compound	symmetry	case	theory	result
monoclinic HfGe2F8	C2/m, No. 12	holes	HSE06 with spin–orbit coupling	(PF/τ)_max (300 K) 20 ×10¹⁰ W/(m K² s); (PF/τ)_max (600 K) 29 ×10¹⁰ W/(m K² s); (PF/τ)_max (900 K) 29 ×10¹⁰ W/(m K² s)
monoclinic Mn2FeSbO6	P21/c, No. 14	temperature: 300 K	r²SCAN+U	50% quantile of the κ_L-weighted phonon frequency distribution 66 1/cm; 90% quantile of the κ_L-weighted phonon frequency distribution 252 1/cm
monoclinic Sr6Mg7H26	C2/m, No. 12	-	DFT (r2SCAN)	energy above hull (E_hull) 3 meV/atom; E_coh 2.61 eV atom⁻¹; ρ_calc 2.60 g/cc
trigonal Ca2VO3	P-3m1, No. 164	-	r²SCAN+U	root mean square atomic displacement (Ca, ∥ c, 298 K) 0.068 Å; r.m.s. amplitude of thermal vibration of Ca transverse to the c-axis at T = 298 K 0.064 Å; root mean square atomic displacement (V, ∥ c, 298 K) 0.062 Å; r.m.s. amplitude of thermal vibration of V transverse to the c-axis at T = 298 K 0.062 Å; root mean square atomic displacement (O, ∥ c, 298 K) 0.071 Å; r.m.s. amplitude of thermal vibration of O transverse to the c-axis at T = 298 K 0.070 Å